First-principles data

Formula, Symmetry, System, Method, Result
Cu1 Mg2, No. 225, -, CHGNet 0.3.0 (machine-learned potential), Voigt–Reuss–Hill shear modulus 11.74 GPa; isotropic Young's modulus in the Voigt–Reuss–Hill (VRH) scheme 32.12 GPa; C11 64.10 GPa; C12 28.89 GPa; C44 8.90 GPa; Poisson's ratio from the Hill-averaged bulk and shear moduli 0.368
Hg2 Mg3 Se5, No. 119, -, PET-MAD-S 1.6 (machine-learned potential), Voigt–Reuss–Hill shear modulus 16.08 GPa; isotropic Young's modulus in the Voigt–Reuss–Hill (VRH) scheme 43.30 GPa; C11 72.21 GPa; C12 27.82 GPa; C13 41.32 GPa; C33 57.66 GPa
Al3 Cu1 Ir4, No. 47, -, SevenNet-0 (machine-learned potential), Voigt–Reuss–Hill shear modulus 38.62 GPa; isotropic Young's modulus in the Voigt–Reuss–Hill (VRH) scheme 110.3 GPa; Poisson's ratio from the Hill-averaged bulk and shear moduli 0.428; isotropic aggregate VP 4.714 km s⁻¹; shear sound speed (polycrystalline) 1.674 km s⁻¹; elastic-constant Debye temperature TD 236.3 K
HfZrTiN3, P2/m, -, PET-MAD-S 1.6 (machine-learned potential), Voigt–Reuss–Hill shear modulus 138.5 GPa; isotropic Young's modulus in the Voigt–Reuss–Hill (VRH) scheme 344.5 GPa; Poisson's ratio from the Hill-averaged bulk and shear moduli 0.244; isotropic aggregate VP 6.762 km s⁻¹; shear sound speed (polycrystalline) 3.936 km s⁻¹; elastic-constant Debye temperature TD 582.2 K
Cs1 Se4 Ta1 Tl2, No. 121, -, PET-OMat-S (machine-learned potential), Voigt–Reuss–Hill shear modulus 5.24 GPa; isotropic Young's modulus in the Voigt–Reuss–Hill (VRH) scheme 14.15 GPa; C11 43.13 GPa; C12 6.49 GPa; C13 6.04 GPa; C33 22.82 GPa
Cr1 Mo1 Nb2, No. 123, -, MACE-MPA-0 (machine-learned potential), Voigt–Reuss–Hill shear modulus 73.30 GPa; isotropic Young's modulus in the Voigt–Reuss–Hill (VRH) scheme 199.8 GPa; C11 341.9 GPa; C12 244.7 GPa; C13 143.6 GPa; C33 436.6 GPa
Ga1 La2 Ru2 Si1, No. 99, -, PET-OMat-S (machine-learned potential), Voigt–Reuss–Hill shear modulus 28.97 GPa; isotropic Young's modulus in the Voigt–Reuss–Hill (VRH) scheme 74.23 GPa; C11 140.9 GPa; C12 57.06 GPa; C13 29.29 GPa; C33 57.91 GPa
Cu1 Fe3 Ni7 Pt1, No. 47, -, SevenNet-0 (machine-learned potential), Voigt–Reuss–Hill shear modulus 52.57 GPa; isotropic Young's modulus in the Voigt–Reuss–Hill (VRH) scheme 142.7 GPa; Poisson's ratio from the Hill-averaged bulk and shear moduli 0.357; isotropic aggregate VP 4.854 km s⁻¹; shear sound speed (polycrystalline) 2.291 km s⁻¹; elastic-constant Debye temperature TD 339.4 K
Nb3 O8 Sn1, No. 3, -, PET-OMat-S (machine-learned potential), Voigt–Reuss–Hill shear modulus 40.44 GPa; isotropic Young's modulus in the Voigt–Reuss–Hill (VRH) scheme 104.9 GPa; Poisson's ratio from the Hill-averaged bulk and shear moduli 0.297; isotropic aggregate VP 5.067 km s⁻¹; shear sound speed (polycrystalline) 2.721 km s⁻¹; elastic-constant Debye temperature TD 381.7 K
CoNiB2, Amm2, -, PET-OMat-S (machine-learned potential), Voigt–Reuss–Hill shear modulus 119.9 GPa; isotropic Young's modulus in the Voigt–Reuss–Hill (VRH) scheme 314.2 GPa; Poisson's ratio from the Hill-averaged bulk and shear moduli 0.310; isotropic aggregate VP 7.718 km s⁻¹; shear sound speed (polycrystalline) 4.052 km s⁻¹; elastic-constant Debye temperature TD 677.0 K
K3TeF, Pm-3m, -, PET-OMat-S (machine-learned potential), Voigt–Reuss–Hill shear modulus 13.16 GPa; isotropic Young's modulus in the Voigt–Reuss–Hill (VRH) scheme 32.24 GPa; C11 39.89 GPa; C12 9.40 GPa; C44 11.92 GPa; Poisson's ratio from the Hill-averaged bulk and shear moduli 0.225
Bi1 Cu1 Pd1 S1 Se1, No. 36, -, SevenNet-0 (machine-learned potential), Voigt–Reuss–Hill shear modulus 7.73 GPa; isotropic Young's modulus in the Voigt–Reuss–Hill (VRH) scheme 22.29 GPa; Poisson's ratio from the Hill-averaged bulk and shear moduli 0.442; isotropic aggregate VP 3.127 km s⁻¹; shear sound speed (polycrystalline) 1.010 km s⁻¹; elastic-constant Debye temperature TD 123.1 K
F6 Ge1 Mn2, No. 162, -, MACE-MPA-0 (machine-learned potential), Voigt–Reuss–Hill shear modulus 24.90 GPa; isotropic Young's modulus in the Voigt–Reuss–Hill (VRH) scheme 67.40 GPa; C11 123.0 GPa; C12 72.70 GPa; C13 61.77 GPa; C33 79.50 GPa
Ta7Mo, R-3m, -, PET-OMat-S (machine-learned potential), Voigt–Reuss–Hill shear modulus 37.23 GPa; isotropic Young's modulus in the Voigt–Reuss–Hill (VRH) scheme 104.9 GPa; C11 237.7 GPa; C12 171.1 GPa; C13 164.7 GPa; C33 245.8 GPa
Ba1 Ni3, No. 166, -, MACE-MPA-0 (machine-learned potential), Voigt–Reuss–Hill shear modulus 32.47 GPa; isotropic Young's modulus in the Voigt–Reuss–Hill (VRH) scheme 83.98 GPa; C11 168.4 GPa; C12 53.48 GPa; C13 15.13 GPa; C33 122.2 GPa
Al3 Ga2 Lu3 Ni1, No. 189, -, SevenNet-l3i5 (machine-learned potential), Voigt–Reuss–Hill shear modulus 35.10 GPa; isotropic Young's modulus in the Voigt–Reuss–Hill (VRH) scheme 92.99 GPa; C11 131.9 GPa; C12 70.48 GPa; C13 68.42 GPa; C33 118.0 GPa
NbMoCr2C2, Pm, -, SevenNet-l3i5 (machine-learned potential), Voigt–Reuss–Hill shear modulus 83.04 GPa; isotropic Young's modulus in the Voigt–Reuss–Hill (VRH) scheme 225.1 GPa; Poisson's ratio from the Hill-averaged bulk and shear moduli 0.355; isotropic aggregate VP 7.050 km s⁻¹; shear sound speed (polycrystalline) 3.341 km s⁻¹; elastic-constant Debye temperature TD 491.8 K
Ge2 Se2 Ti1 Zr1, No. 99, -, DFT-PBEsol, Voigt–Reuss–Hill shear modulus 79.03 GPa; isotropic Young's modulus in the Voigt–Reuss–Hill (VRH) scheme 194.0 GPa; C11 212.7 GPa; C12 79.93 GPa; C13 69.61 GPa; C33 204.8 GPa
As2 Ni1 Ta6, No. 189, -, SevenNet-l3i5 (machine-learned potential), Voigt–Reuss–Hill shear modulus 45.24 GPa; isotropic Young's modulus in the Voigt–Reuss–Hill (VRH) scheme 126.1 GPa; C11 255.1 GPa; C12 179.5 GPa; C13 165.9 GPa; C33 254.4 GPa
Ag2 As2 Au1 K3, No. 13, -, PET-OMat-S (machine-learned potential), Voigt–Reuss–Hill shear modulus 8.77 GPa; isotropic Young's modulus in the Voigt–Reuss–Hill (VRH) scheme 23.27 GPa; highest Γ-point phonon frequency of the simulation cell 222.4 1/cm; total energy with respect to the C2/m-ordered phase -0.048 meV atom⁻¹; Poisson's ratio from the Hill-averaged bulk and shear moduli 0.326; isotropic aggregate VP 2.641 km s⁻¹
Cl1 Mn1 Mo1 S4, No. 129, -, rVV10, Voigt–Reuss–Hill shear modulus 13.60 GPa; isotropic Young's modulus in the Voigt–Reuss–Hill (VRH) scheme 35.51 GPa; largest on-site spin moment 3.345 μ_B; Poisson's ratio from the Hill-averaged bulk and shear moduli 0.305
CaLu3Se4, Cmmm, on the lattice of CaLa3Se4, SevenNet-0 (machine-learned potential), Voigt–Reuss–Hill shear modulus 10.84 GPa; isotropic Young's modulus in the Voigt–Reuss–Hill (VRH) scheme 28.64 GPa; Poisson's ratio from the Hill-averaged bulk and shear moduli 0.321; isotropic aggregate VP 2.507 km s⁻¹; shear sound speed (polycrystalline) 1.287 km s⁻¹; elastic-constant Debye temperature TD 141.4 K
Bi1 Cu1 In2 Se2, No. 119, -, PET-MAD-S 1.6 (machine-learned potential), Voigt–Reuss–Hill shear modulus 18.74 GPa; isotropic Young's modulus in the Voigt–Reuss–Hill (VRH) scheme 49.86 GPa; C11 80.46 GPa; C12 29.79 GPa; C13 40.60 GPa; C33 59.87 GPa
Ba1 Pb1 Sr1, No. 129, -, PET-OMat-S (machine-learned potential), Voigt–Reuss–Hill shear modulus 10.65 GPa; isotropic Young's modulus in the Voigt–Reuss–Hill (VRH) scheme 26.82 GPa; C11 34.83 GPa; C12 4.99 GPa; C13 12.85 GPa; C33 38.38 GPa
Fe2 Pd9 Zr1, No. 123, -, PET-OMat-S (machine-learned potential), Voigt–Reuss–Hill shear modulus 70.30 GPa; isotropic Young's modulus in the Voigt–Reuss–Hill (VRH) scheme 184.1 GPa; C11 222.8 GPa; C12 133.2 GPa; C13 130.2 GPa; C33 216.2 GPa
InSH, P-6m2, on the lattice of ScSH, PET-OMAD-S (machine-learned potential), Voigt–Reuss–Hill shear modulus 28.76 GPa; isotropic Young's modulus in the Voigt–Reuss–Hill (VRH) scheme 82.14 GPa; C11 225.0 GPa; C12 192.1 GPa; C13 143.4 GPa; C33 303.1 GPa
Ga2 Na1 Zn1, No. 63, -, MACE-MPA-0 (machine-learned potential), Voigt–Reuss–Hill shear modulus 19.77 GPa; isotropic Young's modulus in the Voigt–Reuss–Hill (VRH) scheme 50.33 GPa; Poisson's ratio from the Hill-averaged bulk and shear moduli 0.273; isotropic aggregate VP 3.612 km s⁻¹; shear sound speed (polycrystalline) 2.018 km s⁻¹; elastic-constant Debye temperature TD 248.6 K
La1 Ni1 Ru1 Si2, No. 129, -, PET-OMat-S (machine-learned potential), Voigt–Reuss–Hill shear modulus 59.46 GPa; isotropic Young's modulus in the Voigt–Reuss–Hill (VRH) scheme 153.8 GPa; C11 210.6 GPa; C12 82.87 GPa; C13 91.61 GPa; C33 168.0 GPa
Ag4 Mg1 Pd4, No. 139, -, PET-OMat-S (machine-learned potential), Voigt–Reuss–Hill shear modulus 41.79 GPa; isotropic Young's modulus in the Voigt–Reuss–Hill (VRH) scheme 111.7 GPa; C11 191.3 GPa; C12 61.78 GPa; C13 91.65 GPa; C33 148.7 GPa
Ba2 Ga1 Sn2, No. 36, -, PET-MAD-S 1.6 (machine-learned potential), Voigt–Reuss–Hill shear modulus 14.26 GPa; isotropic Young's modulus in the Voigt–Reuss–Hill (VRH) scheme 36.78 GPa; Poisson's ratio from the Hill-averaged bulk and shear moduli 0.289; isotropic aggregate VP 3.026 km s⁻¹; shear sound speed (polycrystalline) 1.648 km s⁻¹; elastic-constant Debye temperature TD 164.6 K
Ba1 Br1 O6 Rh1, No. 149, constrained to the BaRhO6I lattice, MACE-MPA-0 (machine-learned potential), Voigt–Reuss–Hill shear modulus 11.73 GPa; isotropic Young's modulus in the Voigt–Reuss–Hill (VRH) scheme 33.04 GPa; C11 85.92 GPa; C12 69.19 GPa; C13 32.54 GPa; C33 103.7 GPa
Ag1 Te2 Y1, No. 164, -, PET-OMat-S+D3(BJ) (machine-learned potential), Voigt–Reuss–Hill shear modulus 20.79 GPa; isotropic Young's modulus in the Voigt–Reuss–Hill (VRH) scheme 55.46 GPa; C11 83.08 GPa; C12 39.74 GPa; C13 42.01 GPa; C33 86.85 GPa